{"compound": "bare tetragonal SrTiO3(001), TiO2-ended", "system": "ordered monolayer of the thiol C4H10S (R-SH → RS* + H*, R = butyl, H* on a surface anion), 1-molecule cell, 3.3 molecules/nm²", "method": "r²SCAN+rVV10 on rev-vdW-DF2 geometries", "remark": "not checked against measurements", "reaction energy per molecule (from the uncoated surface and the gas, negative if favourable) [eV]": -1.47}